1. AgCu3 (P4/mmm, tetragonal): r2SCAN+SOC (remark: doubtful: it includes the strain energy of another functional's geometry) formation enthalpy 0.1 eV per atom
2. SnWMoS6 (Cm): r2SCAN+D3(BJ) formation enthalpy -0.6 eV per atom
3. CN3Ti6 (P2_1/m, monoclinic): r2SCAN+rVV10 (remark: doubtful: it includes the strain energy of another functional's geometry) formation enthalpy -1.5 eV per atom
4. Ir2Pd2CoNi3Si4 (Fmm2): DFT (r2SCAN) formation enthalpy -0.5 eV per atom
5. NiSe (R-3m): DFT (r2SCAN) (remark: doubtful: it includes the strain energy of another functional's geometry) formation enthalpy -0.3 eV per atom [measured: NiSe (phase not stated): formation enthalpy -14.1 kcal/mol (298 K)]
6. Se8Sn2TaV (P2/m, monoclinic): rev-vdW-DF2 formation enthalpy -0.5 eV per atom
7. TiTa2Ru6Al3 (P-3m1): vdW-DF3-opt2 (remark: doubtful: it includes the strain energy of another functional's geometry) formation enthalpy -0.7 eV per atom
8. Bi2Ca3O2Sr2 (P-4m2, tetragonal): MS0 formation enthalpy -1.8 eV per atom
9. Na4Li4HfSnO8 (P-1): MACE-MPA-0 (machine-learned potential) formation enthalpy -2.2 eV per atom
10. CaMg3CuSe5 (Imm2): DFT (PBEsol) formation enthalpy -1.1 eV per atom
11. Fe8GaIn3Ni2 (Pm, monoclinic): DFT (PBEsol) formation enthalpy 0.0 eV per atom
12. Pt3S3Se7V2 (Cm, monoclinic), two-dimensional (2D) nanosheet, layer count 1: r2SCAN+D3(BJ) formation enthalpy -0.5 eV per atom
13. Ga3In3Sr2Zn2 (C2, monoclinic): DFT (PBEsol) formation enthalpy -0.4 eV per atom
14. GeSSe (P21/c): PBEsol+D3(BJ) (remark: doubtful: it includes the strain energy of another functional's geometry) formation enthalpy -0.3 eV per atom
15. Lu2TiO5 (Cmcm): vdW-DF (remark: doubtful: it includes the strain energy of another functional's geometry) formation enthalpy -3.5 eV per atom
16. CaSeO4 (Cmce): r2SCAN+rVV10 formation enthalpy -1.9 eV per atom [measured: CaSeO4 (phase not stated): formation enthalpy -265.25 kcal/mol, or -1.9171 eV/atom (298 K)]